Calculated properties

* P hopping along the Cu/TiN coincidence interface (Cu(111) ∥ TiN(111), N-terminated), surface cell ratio 4:3, misorientation 30°, ε1 = -2.4% and ε2 = -2.4% in TiN: RPBE (remark: the same calculation in r2SCAN missed its lab check; an idealized interface) energy of substitutional P relative to the lowest-energy P configuration there 0.00 eV, relative energy of the substitutional P–vacancy pair on Cu sites, referenced to the most stable P state there 0.06 eV, P interstitial(cy) energy relative to the P ground-state configuration there 1.52 eV
* grain-boundary diffusion of P along the Σ11 (113)[1-10] symmetric tilt boundary of fcc Rh: PBEsol (remark: the same calculation in r2SCAN missed its lab check) energy of substitutional P relative to the lowest-energy P configuration there 0.00 eV, relative energy of the substitutional P–vacancy pair on Rh sites, referenced to the most stable P state there 1.29 eV, P interstitial(cy) energy relative to the P ground-state configuration there 0.05 eV